{"compound": "Cu3InLa2Sn4", "space_group": "P-4m2", "method": "r2SCAN", "ωp [eV]": 2.52, "square root of the mean-square Fermi velocity [×10⁵ m/s]": 5.96, "ρλ [×10⁻¹⁶ Ω m²]": 53.1, "minimum unscreened plasma frequency [eV]": 1.40, "largest principal plasma frequency [eV]": 2.93, "ρλ product along the best axis [×10⁻¹⁶ Ω m²]": 42.0}
{"compound": "Al3La6S14", "space_group": "P3", "method": "r2SCAN", "ωp [eV]": 1.08, "square root of the mean-square Fermi velocity [×10⁵ m/s]": 1.63, "ρλ [×10⁻¹⁶ Ω m²]": 73.3, "minimum unscreened plasma frequency [eV]": 0.96, "largest principal plasma frequency [eV]": 1.28, "ρλ product along the best axis [×10⁻¹⁶ Ω m²]": 50.9}
{"compound": "CoLaZn", "space_group": "C2/m", "method": "r2SCAN", "ωp [eV]": 2.03, "square root of the mean-square Fermi velocity [×10⁵ m/s]": 2.20, "ρλ [×10⁻¹⁶ Ω m²]": 28.2, "minimum unscreened plasma frequency [eV]": 1.52, "largest principal plasma frequency [eV]": 2.32, "ρλ product along the best axis [×10⁻¹⁶ Ω m²]": 21.1}
{"compound": "GeLa6Se5", "space_group": "C2/m", "method": "r2SCAN+rVV10", "ωp [eV]": 4.17, "square root of the mean-square Fermi velocity [×10⁵ m/s]": 6.42, "ρλ [×10⁻¹⁶ Ω m²]": 18.8, "minimum unscreened plasma frequency [eV]": 4.12, "largest principal plasma frequency [eV]": 4.20, "ρλ product along the best axis [×10⁻¹⁶ Ω m²]": 18.5}
{"compound": "Pt2TiZn2", "space_group": "Cmmm", "method": "r2SCAN", "ωp [eV]": 5.31, "square root of the mean-square Fermi velocity [×10⁵ m/s]": 6.30, "ρλ [×10⁻¹⁶ Ω m²]": 11.6, "minimum unscreened plasma frequency [eV]": 3.47, "largest principal plasma frequency [eV]": 6.42, "ρλ product along the best axis [×10⁻¹⁶ Ω m²]": 8.88}
{"compound": "Sc3Cu2Ag", "space_group": "P4/mmm", "method": "r2SCAN", "ωp [eV]": 4.89, "square root of the mean-square Fermi velocity [×10⁵ m/s]": 4.99, "ρλ [×10⁻¹⁶ Ω m²]": 10.9, "minimum unscreened plasma frequency [eV]": 4.75, "largest principal plasma frequency [eV]": 4.95, "ρλ product along the best axis [×10⁻¹⁶ Ω m²]": 10.2}
{"compound": "Ca2In2La2N", "space_group": "I41/amd", "method": "r2SCAN", "ωp [eV]": 2.32, "square root of the mean-square Fermi velocity [×10⁵ m/s]": 3.63, "ρλ [×10⁻¹⁶ Ω m²]": 35.7, "minimum unscreened plasma frequency [eV]": 1.33, "largest principal plasma frequency [eV]": 2.68, "ρλ product along the best axis [×10⁻¹⁶ Ω m²]": 26.1}
{"compound": "CuS8Zr4", "space_group": "F-43m", "method": "r2SCAN", "ωp [eV]": 2.39, "square root of the mean-square Fermi velocity [×10⁵ m/s]": 4.15, "ρλ [×10⁻¹⁶ Ω m²]": 36.4}
{"compound": "Mn2Pt5Rh", "space_group": "Pbam", "method": "r2SCAN", "ωp [eV]": 5.22, "square root of the mean-square Fermi velocity [×10⁵ m/s]": 4.70, "ρλ [×10⁻¹⁶ Ω m²]": 9.23, "minimum unscreened plasma frequency [eV]": 5.16, "largest principal plasma frequency [eV]": 5.27, "ρλ product along the best axis [×10⁻¹⁶ Ω m²]": 9.00}
{"compound": "Ba2PtAg", "space_group": "Amm2", "method": "r2SCAN", "ωp [eV]": 3.70, "square root of the mean-square Fermi velocity [×10⁵ m/s]": 5.34, "ρλ [×10⁻¹⁶ Ω m²]": 20.1, "minimum unscreened plasma frequency [eV]": 3.27, "largest principal plasma frequency [eV]": 4.06, "ρλ product along the best axis [×10⁻¹⁶ Ω m²]": 17.7}
{"compound": "BaIr2Si2", "space_group": "I4/mmm", "method": "r2SCAN", "ωp [eV]": 3.37, "square root of the mean-square Fermi velocity [×10⁵ m/s]": 6.63, "ρλ [×10⁻¹⁶ Ω m²]": 29.6, "minimum unscreened plasma frequency [eV]": 2.88, "largest principal plasma frequency [eV]": 4.18, "ρλ product along the best axis [×10⁻¹⁶ Ω m²]": 22.1}
{"compound": "Ce2K3S6Sr", "space_group": "C2/m", "method": "r2SCAN+rVV10", "ωp [eV]": 0.12, "square root of the mean-square Fermi velocity [×10⁵ m/s]": 0.11, "ρλ [×10⁻¹⁶ Ω m²]": 376, "minimum unscreened plasma frequency [eV]": 0.01, "largest principal plasma frequency [eV]": 0.19, "ρλ product along the best axis [×10⁻¹⁶ Ω m²]": 168}
{"compound": "SrCu2GaAl2", "space_group": "Cmcm", "method": "r2SCAN", "ωp [eV]": 3.12, "square root of the mean-square Fermi velocity [×10⁵ m/s]": 6.11, "ρλ [×10⁻¹⁶ Ω m²]": 33.8, "minimum unscreened plasma frequency [eV]": 1.71, "largest principal plasma frequency [eV]": 3.82, "ρλ product along the best axis [×10⁻¹⁶ Ω m²]": 23.3}
{"compound": "AuGaHfPd", "space_group": "F-43m", "method": "r2SCAN", "ωp [eV]": 5.43, "square root of the mean-square Fermi velocity [×10⁵ m/s]": 7.25, "ρλ [×10⁻¹⁶ Ω m²]": 12.4}
{"compound": "TlCuOsO5", "space_group": "C2/c", "method": "r2SCAN+U", "ωp [eV]": 1.23, "square root of the mean-square Fermi velocity [×10⁵ m/s]": 2.69, "ρλ [×10⁻¹⁶ Ω m²]": 99.1, "minimum unscreened plasma frequency [eV]": 0.75, "largest principal plasma frequency [eV]": 1.44, "ρλ product along the best axis [×10⁻¹⁶ Ω m²]": 74.9}
{"compound": "BaGaN", "space_group": "Cm", "method": "r2SCAN", "ωp [eV]": 2.06, "square root of the mean-square Fermi velocity [×10⁵ m/s]": 3.36, "ρλ [×10⁻¹⁶ Ω m²]": 46.6, "minimum unscreened plasma frequency [eV]": 0.85, "largest principal plasma frequency [eV]": 2.51, "ρλ product along the best axis [×10⁻¹⁶ Ω m²]": 31.3}